First-principles data

formula, case, theory, remark, result
a-In–Ga–Zn–O with cation ratio In:Ga:Zn = 3:1:2, "O atom (of a hydroxyl; neighbours Zn at 2.09 Å (which has 5 O), In at 2.21 Å (6 O), In at 2.39 Å (6 O); H at 0.972 Å; 0.97 Å from the defect) at interstitial H (charge -1; as a hydroxyl; nearest metals In at 2.5 Å, In at 2.6 Å, Zn at 2.6 Å, Zn at 2.7 Å and Zn at 2.7 Å)", r2SCAN meta-GGA, "not checked against measurements; a learned potential made the glass; metals trap two of the electrons, and in HSE06 such forms are almost never as stable as charge +1; includes a lasting rearrangement of the glass; without the cell's charged background, about 0.2 eV higher per unit of positive charge; with the core hole its sign may differ", "ΔE_B(O 1s, initial state) with respect to the pristine-film O average 0.74 eV; ΔE_B(O 1s, initial state) with respect to the same site in the defect-free cell 1.66 eV"
amorphous indium gallium oxide with an atomic In:Ga ratio of 1:2, "O atom (bonded to 2 In and 2 Ga; 2.23 Å from the defect) at an O vacancy holding one H (charge -1; as H on metal; the missing O was bonded to 1 In and 3 Ga; nearest metals Ga at 1.4 Å, Ga at 2.0 Å, Ga at 2.3 Å, In at 3.1 Å and Ga at 3.3 Å)", r2SCAN meta-GGA, "not checked against measurements; a learned potential made the glass; metals trap two of the electrons, and in HSE06 such forms are almost never as stable as charge +1; without the cell's charged background, about 0.2 eV higher per unit of positive charge; with the core hole its sign may differ", "ΔE_B(O 1s, initial state) with respect to the pristine-film O average 0.17 eV; ΔE_B(O 1s, initial state) with respect to the same site in the defect-free cell 0.27 eV"
low-density amorphous InGaZnO₄ (4.75 g/cm³), "O atom (bonded to 2 In, 1 Ga and 1 Zn; 2.59 Å from the defect) at an O vacancy with one H 4.1 Å away (charge +1; as H on metal; the missing O was bonded to 2 Ga and 1 Zn; the metals nearest to the vacant site are Zn at 2.0 Å, Ga at 2.5 Å, Ga at 3.3 Å, In at 3.6 Å and In at 3.7 Å)", r2SCAN meta-GGA, "not checked against measurements; a learned potential made the glass; includes a lasting rearrangement of the glass; without the cell's charged background, about 0.2 eV higher per unit of positive charge; with the core hole its sign may differ", "ΔE_B(O 1s, initial state) with respect to the pristine-film O average 0.21 eV; ΔE_B(O 1s, initial state) with respect to the same site in the defect-free cell 0.04 eV"
amorphous form of Ga₂O₃, "O atom (bonded to 3 Ga; 3.57 Å from the defect) at an O vacancy holding one H (charge -1; as H on metal; the missing O was bonded to 3 Ga; nearest metals Ga at 2.0 Å, Ga at 2.0 Å, Ga at 2.6 Å, Ga at 2.7 Å and Ga at 3.0 Å)", r2SCAN meta-GGA, "not checked against measurements; a learned potential made the glass; metals trap two of the electrons; without the cell's charged background, about 0.2 eV higher per unit of positive charge; with the core hole its sign may differ", "ΔE_B(O 1s, initial state) with respect to the pristine-film O average -0.19 eV; ΔE_B(O 1s, initial state) with respect to the same site in the defect-free cell -0.05 eV"
amorphous indium gallium oxide with an atomic In:Ga ratio of 1:5, "O atom (bonded to 3 Ga; 3.07 Å from the defect) at interstitial H (charge -1; as a hydroxyl; nearest metals Ga at 2.3 Å, Ga at 2.7 Å, Ga at 2.7 Å, Ga at 2.7 Å and In at 2.8 Å)", r2SCAN meta-GGA, "not checked against measurements; a learned potential made the glass; metals trap two of the electrons, and in HSE06 such forms are almost never as stable as charge +1; includes a lasting rearrangement of the glass; without the cell's charged background, about 0.2 eV higher per unit of positive charge; with the core hole its sign may differ", "ΔE_B(O 1s, initial state) with respect to the pristine-film O average -0.31 eV; ΔE_B(O 1s, initial state) with respect to the same site in the defect-free cell -0.25 eV"
amorphous indium zinc oxide with an atomic In:Zn ratio of 5:1, "O atom (bonded to 3 In and 1 Zn; 3.02 Å from the defect) at an O vacancy holding one H (charge +1; as H on metal; the missing O was bonded to 2 In and 1 Zn; nearest metals Zn at 1.9 Å, In at 2.2 Å, In at 2.6 Å, Zn at 2.7 Å and In at 3.3 Å)", r2SCAN meta-GGA, "not checked against measurements; a learned potential made the glass; includes a lasting rearrangement of the glass; without the cell's charged background, about 0.2 eV higher per unit of positive charge; with the core hole its sign may differ", "ΔE_B(O 1s, initial state) with respect to the pristine-film O average -0.13 eV; ΔE_B(O 1s, initial state) with respect to the same site in the defect-free cell 0.34 eV"
a-In–Ga–Zn–O with cation ratio In:Ga:Zn = 10:1:1, "O atom (bonded to 4 In; 3.61 Å from the defect) at an O vacancy with one H 3.1 Å away (charge -1; as H on metal; the missing O was bonded to 4 In; the metals nearest to the vacant site are In at 1.7 Å, In at 1.9 Å, In at 2.2 Å, In at 3.1 Å and In at 3.7 Å)", r2SCAN meta-GGA, "not checked against measurements; a learned potential made the glass; it may ionize in a larger cell; metals trap two of the electrons, and in HSE06 such forms are almost never as stable as charge +1; without the cell's charged background, about 0.2 eV higher per unit of positive charge; with the core hole its sign may differ", "ΔE_B(O 1s, initial state) with respect to the pristine-film O average 0.02 eV; ΔE_B(O 1s, initial state) with respect to the same site in the defect-free cell -0.11 eV"
amorphous In-Ga-Zn oxide (In:Ga:Zn = 1:2:1), "O atom (bonded to 1 In, 2 Ga and 1 Zn; 3.41 Å from the defect) at an O vacancy (charge 0; the missing O was bonded to 1 In and 2 Ga; nearest metals Ga at 1.6 Å, In at 1.9 Å, Ga at 2.4 Å, Zn at 2.8 Å and In at 3.6 Å)", r2SCAN meta-GGA, not checked against measurements; a learned potential made the glass; with the core hole its sign may differ, "ΔE_B(O 1s, initial state) with respect to the pristine-film O average 0.35 eV; ΔE_B(O 1s, initial state) with respect to the same site in the defect-free cell -0.17 eV"
amorphous gallium zinc oxide with an atomic Ga:Zn ratio of 5:1, "O atom (bonded to 2 Ga and 1 Zn; 3.71 Å from the defect) at interstitial H (charge +1; as a hydroxyl; nearest metals Ga at 2.3 Å, Zn at 2.3 Å, Ga at 2.7 Å, Ga at 3.0 Å and Ga at 3.6 Å)", r2SCAN meta-GGA, "not checked against measurements; a learned potential made the glass; without the cell's charged background, about 0.2 eV higher per unit of positive charge; with the core hole its sign may differ", "ΔE_B(O 1s, initial state) with respect to the pristine-film O average -0.11 eV; ΔE_B(O 1s, initial state) with respect to the same site in the defect-free cell -0.24 eV"
amorphous In-Ga oxide (In:Ga = 2:1), "O atom (bonded to 2 In and 2 Ga; 2.81 Å from the defect) at an O vacancy holding one H (charge -1; as H on metal; the missing O was bonded to 2 In and 2 Ga; nearest metals In at 1.6 Å, In at 2.0 Å, Ga at 2.2 Å, Ga at 3.0 Å and Ga at 3.3 Å)", r2SCAN meta-GGA, "not checked against measurements; a learned potential made the glass; it may ionize in a larger cell; metals trap two of the electrons, and in HSE06 such forms are almost never as stable as charge +1; includes a lasting rearrangement of the glass; without the cell's charged background, about 0.2 eV higher per unit of positive charge; with the core hole its sign may differ", "ΔE_B(O 1s, initial state) with respect to the pristine-film O average 0.41 eV; ΔE_B(O 1s, initial state) with respect to the same site in the defect-free cell -0.37 eV"
a-In–Ga–Zn–O with cation ratio In:Ga:Zn = 1:1:2, "O atom (bonded to 1 In, 1 Ga and 1 Zn; 3.90 Å from the defect) at interstitial H (charge -1; as H on metal; nearest metals Zn at 1.8 Å, Zn at 1.8 Å, Zn at 2.5 Å, Zn at 2.7 Å and In at 3.0 Å)", r2SCAN meta-GGA, "not checked against measurements; a learned potential made the glass; usually not the lowest form at this charge; without the cell's charged background, about 0.2 eV higher per unit of positive charge; with the core hole its sign may differ", "ΔE_B(O 1s, initial state) with respect to the pristine-film O average 0.03 eV; ΔE_B(O 1s, initial state) with respect to the same site in the defect-free cell -0.07 eV"
amorphous In-Ga oxide (In:Ga = 1:1), O vacancy holding one H (charge -1; with two electrons trapped on metals), r2SCAN meta-GGA, "not checked against measurements; a learned potential made the glass; without the cell's charged background, about 0.2 eV higher per unit of positive charge; with the core hole its sign may differ; some sites may ionize in a larger cell; some sites aren't minima in HSE06; some sites include a lasting rearrangement of the glass; most sites are probably less stable than at charge +1", "ΔBE(O 1s) (initial state, with defect minus without for the same atoms, mean over O at r ≤ 4 Å from the defect, 33-site average) -0.06 eV; defect-induced change in the average initial-state 1s binding energy of the same oxygen atoms within 4 Å of the defect (minimum across 33 sites) -0.21 eV; initial-state ΔE_B(O 1s) (mean for the defect's O neighbors within 4 Å, referenced to the same atoms in the defect-free cell, highest of 33 sites) 0.21 eV"
amorphous gallium zinc oxide with an atomic Ga:Zn ratio of 2:1, "O atom (bonded to 1 Ga and 2 Zn; 2.77 Å from the defect) at an O vacancy with one H 3.5 Å away (charge -1; as H on metal; the missing O was bonded to 2 Ga and 1 Zn; the metals nearest to the vacant site are Ga at 1.3 Å, Ga at 1.8 Å, Zn at 2.1 Å, Ga at 3.2 Å and Ga at 3.5 Å)", r2SCAN meta-GGA, "not checked against measurements; a learned potential made the glass; metals trap two of the electrons; without the cell's charged background, about 0.2 eV higher per unit of positive charge; with the core hole its sign may differ", "ΔE_B(O 1s, initial state) with respect to the pristine-film O average -0.21 eV; ΔE_B(O 1s, initial state) with respect to the same site in the defect-free cell 0.04 eV"
a-In–Ga–Zn–O with cation ratio In:Ga:Zn = 2:3:1, "O atom (bonded to 1 In, 1 Ga and 1 Zn; 3.14 Å from the defect) at an O vacancy (charge +2; the missing O was bonded to 1 In and 2 Ga; nearest metals In at 1.9 Å, Ga at 2.5 Å, Ga at 2.6 Å, Ga at 3.0 Å and Ga at 3.3 Å)", r2SCAN meta-GGA, "not checked against measurements; a learned potential made the glass; without the cell's charged background, about 0.2 eV higher per unit of positive charge; with the core hole its sign may differ", "ΔE_B(O 1s, initial state) with respect to the pristine-film O average 0.26 eV; ΔE_B(O 1s, initial state) with respect to the same site in the defect-free cell -0.12 eV"
amorphous indium zinc oxide with an atomic In:Zn ratio of 1:5, "O atom (bonded to 2 In and 2 Zn; 3.97 Å from the defect) at interstitial H (charge +1; as a hydroxyl; nearest metals Zn at 2.3 Å, Zn at 2.4 Å, Zn at 2.8 Å, Zn at 2.8 Å and Zn at 2.8 Å)", r2SCAN meta-GGA, "not checked against measurements; a learned potential made the glass; without the cell's charged background, about 0.2 eV higher per unit of positive charge; with the core hole its sign may differ", "ΔE_B(O 1s, initial state) with respect to the pristine-film O average -0.70 eV; ΔE_B(O 1s, initial state) with respect to the same site in the defect-free cell 0.03 eV"
amorphous indium zinc oxide with an atomic In:Zn ratio of 2:1, "O atom (bonded to 3 In and 1 Zn; 3.68 Å from the defect) at interstitial H (charge -1; as a hydroxyl; nearest metals Zn at 2.5 Å, Zn at 2.6 Å, Zn at 2.6 Å, In at 2.7 Å and In at 2.8 Å)", r2SCAN meta-GGA, "not checked against measurements; a learned potential made the glass; it may ionize in a larger cell; metals trap two of the electrons, and in HSE06 such forms are almost never as stable as charge +1; without the cell's charged background, about 0.2 eV higher per unit of positive charge; with the core hole its sign may differ", "ΔE_B(O 1s, initial state) with respect to the pristine-film O average 0.44 eV; ΔE_B(O 1s, initial state) with respect to the same site in the defect-free cell 0.00 eV"
amorphous In-Ga-Zn oxide (In:Ga:Zn = 1:3:6), "O atom (bonded to 4 Zn; 2.74 Å from the defect) at interstitial H (charge -1; as H on metal; nearest metals Zn at 1.6 Å, Zn at 1.8 Å, Ga at 2.5 Å, Zn at 3.1 Å and Zn at 3.3 Å)", r2SCAN meta-GGA, "not checked against measurements; a learned potential made the glass; usually not the lowest form at this charge; without the cell's charged background, about 0.2 eV higher per unit of positive charge; with the core hole its sign may differ", "ΔE_B(O 1s, initial state) with respect to the pristine-film O average -0.06 eV; ΔE_B(O 1s, initial state) with respect to the same site in the defect-free cell -0.12 eV"
amorphous indium zinc oxide with an atomic In:Zn ratio of 1:3, "O atom (bonded to 1 In and 3 Zn; 3.97 Å from the defect) at interstitial H (charge -1; as a hydroxyl; nearest metals Zn at 2.5 Å, In at 2.5 Å, Zn at 2.6 Å, In at 2.7 Å and Zn at 2.7 Å)", r2SCAN meta-GGA, "not checked against measurements; a learned potential made the glass; it may ionize in a larger cell; metals trap two of the electrons, and in HSE06 such forms are almost never as stable as charge +1; without the cell's charged background, about 0.2 eV higher per unit of positive charge; with the core hole its sign may differ", "ΔE_B(O 1s, initial state) with respect to the pristine-film O average 0.32 eV; ΔE_B(O 1s, initial state) with respect to the same site in the defect-free cell 0.22 eV"
amorphous In-Ga-Zn oxide (In:Ga:Zn = 1:1:4), "O atom (bonded to 1 In, 1 Ga and 1 Zn; 2.92 Å from the defect) at interstitial H (charge +1; as a hydroxyl; nearest metals Zn at 2.3 Å, Ga at 2.6 Å, Ga at 2.7 Å, In at 2.9 Å and Zn at 2.9 Å)", r2SCAN meta-GGA, "not checked against measurements; a learned potential made the glass; without the cell's charged background, about 0.2 eV higher per unit of positive charge; with the core hole its sign may differ", "ΔE_B(O 1s, initial state) with respect to the pristine-film O average -0.32 eV; ΔE_B(O 1s, initial state) with respect to the same site in the defect-free cell 0.13 eV"
a-In–Ga–Zn–O with cation ratio In:Ga:Zn = 1:4:1, "O atom (bonded to 2 Ga and 1 Zn; to 1 In, 2 Ga and 1 Zn without the defect; 2.59 Å from the defect) at interstitial H (charge -1; as a hydroxyl; nearest metals Zn at 2.4 Å, Ga at 2.5 Å, In at 2.6 Å, Zn at 2.7 Å and Zn at 2.7 Å)", r2SCAN meta-GGA, "not checked against measurements; a learned potential made the glass; it may ionize in a larger cell; metals trap two of the electrons, and in HSE06 such forms are almost never as stable as charge +1; without the cell's charged background, about 0.2 eV higher per unit of positive charge; with the core hole its sign may differ", "ΔE_B(O 1s, initial state) with respect to the pristine-film O average -0.49 eV; ΔE_B(O 1s, initial state) with respect to the same site in the defect-free cell -0.45 eV"
a-In–Ga–Zn–O with cation ratio In:Ga:Zn = 2:1:3, "O atom (bonded to 2 In and 2 Zn; 3.22 Å from the defect) at an O vacancy holding one H (charge -1; as H on metal; the missing O was bonded to 1 Ga and 3 Zn; nearest metals Ga at 1.8 Å, Zn at 1.9 Å, Zn at 2.5 Å, Zn at 2.9 Å and Zn at 3.3 Å)", r2SCAN meta-GGA, "not checked against measurements; a learned potential made the glass; it may ionize in a larger cell; metals trap two of the electrons, and in HSE06 such forms are almost never as stable as charge +1; without the cell's charged background, about 0.2 eV higher per unit of positive charge; with the core hole its sign may differ", "ΔE_B(O 1s, initial state) with respect to the pristine-film O average -0.34 eV; ΔE_B(O 1s, initial state) with respect to the same site in the defect-free cell 0.00 eV"
amorphous In-Ga-Zn oxide (In:Ga:Zn = 4:2:3), "O atom (neighbours Ga at 1.83 Å (which has 4 O), Zn at 2.00 Å (4 O), In at 2.11 Å (5 O); 2.72 Å from the defect) at an O vacancy (charge 0; the missing O was bonded to 2 In and 2 Zn; nearest metals Zn at 1.8 Å, In at 1.9 Å, Zn at 2.1 Å, In at 2.4 Å and Ga at 3.4 Å)", r2SCAN meta-GGA, not checked against measurements; a learned potential made the glass; with the core hole its sign may differ, "ΔE_B(O 1s, initial state) with respect to the pristine-film O average -0.15 eV; ΔE_B(O 1s, initial state) with respect to the same site in the defect-free cell 0.52 eV"
amorphous form of In₂O₃, "O atom (bonded to 4 In; 3.44 Å from the defect) at an O vacancy holding two H (charge +2; as one H on metal and a hydroxyl; the missing O was bonded to 4 In; nearest metals In at 2.1 Å, In at 2.1 Å, In at 2.4 Å, In at 2.6 Å and In at 3.5 Å)", r2SCAN meta-GGA, "not checked against measurements; a learned potential made the glass; without the cell's charged background, about 0.2 eV higher per unit of positive charge; with the core hole its sign may differ", "ΔE_B(O 1s, initial state) with respect to the pristine-film O average 0.18 eV; ΔE_B(O 1s, initial state) with respect to the same site in the defect-free cell 0.15 eV"
a-In–Ga–Zn–O with cation ratio In:Ga:Zn = 2:1:2, "O atom (bonded to 2 In and 1 Zn; 1.98 Å from the defect) at interstitial H (charge +1; as a hydroxyl; nearest metals Zn at 2.4 Å, Zn at 2.5 Å, Zn at 2.5 Å, In at 2.6 Å and In at 3.0 Å)", r2SCAN meta-GGA, "not checked against measurements; a learned potential made the glass; includes a lasting rearrangement of the glass; without the cell's charged background, about 0.2 eV higher per unit of positive charge; with the core hole its sign may differ", "ΔE_B(O 1s, initial state) with respect to the pristine-film O average -0.63 eV; ΔE_B(O 1s, initial state) with respect to the same site in the defect-free cell 0.10 eV"
amorphous In-Zn oxide (In:Zn = 1:2), "O atom (bonded to 2 In and 2 Zn; 3.26 Å from the defect) at an O vacancy holding one H (charge -1; as H on metal; the missing O was bonded to 2 In and 2 Zn; nearest metals In at 1.9 Å, Zn at 2.1 Å, Zn at 2.1 Å, In at 2.2 Å and Zn at 3.5 Å)", r2SCAN meta-GGA, "not checked against measurements; a learned potential made the glass; it may ionize in a larger cell; metals trap two of the electrons, and in HSE06 such forms are almost never as stable as charge +1; without the cell's charged background, about 0.2 eV higher per unit of positive charge; with the core hole its sign may differ", "ΔE_B(O 1s, initial state) with respect to the pristine-film O average 0.19 eV; ΔE_B(O 1s, initial state) with respect to the same site in the defect-free cell -0.16 eV"
a-In–Ga–Zn–O with cation ratio In:Ga:Zn = 4:1:1, "O atom (bonded to 2 In and 1 Ga; 3.44 Å from the defect) at an O vacancy with one H 4.2 Å away (charge -1; as H on metal; the missing O was bonded to 1 In and 2 Ga; the metals nearest to the vacant site are Zn at 1.7 Å, In at 1.8 Å, In at 2.3 Å, In at 2.4 Å and Ga at 3.5 Å)", r2SCAN meta-GGA, "not checked against measurements; a learned potential made the glass; metals trap two of the electrons, and in HSE06 such forms are almost never as stable as charge +1; without the cell's charged background, about 0.2 eV higher per unit of positive charge; with the core hole its sign may differ", "ΔE_B(O 1s, initial state) with respect to the pristine-film O average 0.20 eV; ΔE_B(O 1s, initial state) with respect to the same site in the defect-free cell -0.21 eV"
a-In–Ga–Zn–O with cation ratio In:Ga:Zn = 3:2:1, "O atom (bonded to 1 In, 1 Ga and 2 Zn; 3.35 Å from the defect) at interstitial H (charge -1; as H on metal; nearest metals Zn at 1.7 Å, In at 2.0 Å, Ga at 3.0 Å, In at 3.3 Å and Zn at 3.4 Å)", r2SCAN meta-GGA, "not checked against measurements; a learned potential made the glass; usually not the lowest form at this charge; includes a lasting rearrangement of the glass; without the cell's charged background, about 0.2 eV higher per unit of positive charge; with the core hole its sign may differ", "ΔE_B(O 1s, initial state) with respect to the pristine-film O average -0.01 eV; ΔE_B(O 1s, initial state) with respect to the same site in the defect-free cell 0.07 eV"
a-In–Ga–Zn–O with cation ratio In:Ga:Zn = 5:1:6, "O atom (bonded to 2 In and 2 Zn; 3.71 Å from the defect) at interstitial H (charge +1; as a hydroxyl; nearest metals In at 2.6 Å, In at 2.7 Å, In at 2.7 Å, Zn at 2.9 Å and Ga at 2.9 Å)", r2SCAN meta-GGA, "not checked against measurements; a learned potential made the glass; includes a lasting rearrangement of the glass; without the cell's charged background, about 0.2 eV higher per unit of positive charge; with the core hole its sign may differ", "ΔE_B(O 1s, initial state) with respect to the pristine-film O average -0.10 eV; ΔE_B(O 1s, initial state) with respect to the same site in the defect-free cell 0.17 eV"
amorphous Ga-Zn oxide (Ga:Zn = 1:2), "O atom (neighbours Ga at 1.88 Å (which has 4 O), Ga at 1.88 Å (4 O), Zn at 2.04 Å (3 O); 3.13 Å from the defect) at an O vacancy with one H 2.4 Å away (charge -1; as H on metal; the missing O was bonded to 1 Ga and 3 Zn; the metals nearest to the vacant site are Zn at 1.6 Å, Ga at 1.8 Å, Zn at 2.0 Å, Zn at 2.5 Å and Zn at 3.5 Å)", r2SCAN meta-GGA, "not checked against measurements; a learned potential made the glass; metals trap two of the electrons, and in HSE06 such forms are almost never as stable as charge +1; without the cell's charged background, about 0.2 eV higher per unit of positive charge; with the core hole its sign may differ", "ΔE_B(O 1s, initial state) with respect to the pristine-film O average -0.09 eV; ΔE_B(O 1s, initial state) with respect to the same site in the defect-free cell -0.27 eV"
a-In–Ga–Zn–O with cation ratio In:Ga:Zn = 1:3:2, "O atom (bonded to 2 In and 1 Ga; 3.22 Å from the defect) at an O vacancy with one H 2.5 Å away (charge -1; as H on metal; the missing O was bonded to 2 In, 1 Ga and 1 Zn; the metals nearest to the vacant site are In at 1.8 Å, In at 1.9 Å, Ga at 2.3 Å, Zn at 2.5 Å and Zn at 3.7 Å)", r2SCAN meta-GGA, "not checked against measurements; a learned potential made the glass; metals trap two of the electrons, and in HSE06 such forms are almost never as stable as charge +1; without the cell's charged background, about 0.2 eV higher per unit of positive charge; with the core hole its sign may differ", "ΔE_B(O 1s, initial state) with respect to the pristine-film O average 0.15 eV; ΔE_B(O 1s, initial state) with respect to the same site in the defect-free cell -0.05 eV"
amorphous gallium zinc oxide with an atomic Ga:Zn ratio of 1:1, "O atom (bonded to 1 Ga and 2 Zn; 3.49 Å from the defect) at an O vacancy (charge +2; the missing O was bonded to 2 Ga and 1 Zn; nearest metals Ga at 3.0 Å, Zn at 3.0 Å, Ga at 3.0 Å, Ga at 3.0 Å and Ga at 3.7 Å)", r2SCAN meta-GGA, "not checked against measurements; a learned potential made the glass; includes a lasting rearrangement of the glass; without the cell's charged background, about 0.2 eV higher per unit of positive charge; with the core hole its sign may differ", "ΔE_B(O 1s, initial state) with respect to the pristine-film O average -0.47 eV; ΔE_B(O 1s, initial state) with respect to the same site in the defect-free cell 0.14 eV"
amorphous indium zinc oxide with an atomic In:Zn ratio of 1:1, "O atom (of a hydroxyl; neighbours In at 2.20 Å (which has 6 O), In at 2.22 Å (6 O), In at 2.37 Å (6 O); H at 1.020 Å; 1.02 Å from the defect) at interstitial H (charge -1; as a hydroxyl; nearest metals In at 2.5 Å, In at 2.5 Å, In at 2.7 Å, Zn at 2.8 Å and In at 2.9 Å)", r2SCAN meta-GGA, "not checked against measurements; a learned potential made the glass; it may ionize in a larger cell; metals trap two of the electrons, and in HSE06 such forms are almost never as stable as charge +1; without the cell's charged background, about 0.2 eV higher per unit of positive charge; with the core hole its sign may differ", "ΔE_B(O 1s, initial state) with respect to the pristine-film O average 0.37 eV; ΔE_B(O 1s, initial state) with respect to the same site in the defect-free cell 0.55 eV"